At the DD-RSH-CAM level, Sc on Ti's site in anatase TiO2 (I41/amd) shows a distance from the Sc atom to its nearest neighbour, O (charge -1) of 2.04 Å and a displacement of the Sc atom from the lattice site (charge -1) of 0.00 Å. At the DD-RSH-CAM level, Sc_In in ZnInGaO4 (R3m) shows a distance from the Sc atom to its nearest neighbour, O (charge +2) of 2.02 Å, a displacement of the Sc atom from the lattice site (charge +2) of 0.36 Å, a distance from the Sc atom to its nearest neighbour, O (charge 0) of 2.13 Å and a displacement of the Sc atom from the lattice site (charge 0) of 0.01 Å. At the DD-RSH-CAM level, Sc_Sn in cassiterite (SnO2) shows a distance from the Sc atom to its nearest neighbour, O (charge +1) of 1.97 Å, a displacement of the Sc atom from the lattice site (charge +1) of 0.29 Å, a distance from the Sc atom to its nearest neighbour, O (charge 0) of 2.01 Å, a displacement of the Sc atom from the lattice site (charge 0) of 0.16 Å, a distance from the Sc atom to its nearest neighbour, O (charge -1) of 2.11 Å and a displacement of the Sc atom from the lattice site (charge -1) of 0.00 Å. According to HSE, Sc_Si in sinoite (Si2ON2) has a distance from the Sc atom to its nearest neighbour, O (charge +1) of 1.85 Å, a displacement of the Sc atom from the lattice site (charge +1) of 0.39 Å, a distance from the Sc atom to its nearest neighbour, O (charge 0) of 1.87 Å, a displacement of the Sc atom from the lattice site (charge 0) of 0.42 Å, a distance from the Sc atom to its nearest neighbour, O (charge -1) of 1.89 Å and a displacement of the Sc atom from the lattice site (charge -1) of 0.22 Å. At the DD-RSH-CAM level, Sc on Ce's site in ceria (CeO2) (Fm-3m) (remark: this charge state isn't settled) shows a distance from the Sc atom to its nearest neighbour, O (charge +3) of 2.06 Å and a displacement of the Sc atom from the lattice site (charge +3) of 0.44 Å. At the DD-RSH-CAM level, Sc_Nb in B-Nb2O5 shows a distance from the Sc atom to its nearest neighbour, O (charge 0) of 1.96 Å, a displacement of the Sc atom from the lattice site (charge 0) of 0.22 Å, a distance from the Sc atom to its nearest neighbour, O (charge -1) of 2.02 Å, a displacement of the Sc atom from the lattice site (charge -1) of 0.20 Å, a distance from the Sc atom to its nearest neighbour, O (charge -2) of 1.97 Å and a displacement of the Sc atom from the lattice site (charge -2) of 0.07 Å. At the r²SCAN level, Sc_Ga in beta-Ga2O3 (C2/m) (4i Wyckoff site, 6 O neighbours, mean distance 2.00 Å) shows a distance from the Sc atom to its nearest neighbour, O (charge 0) of 2.04 Å and a displacement of the Sc atom from the lattice site (charge 0) of 0.05 Å.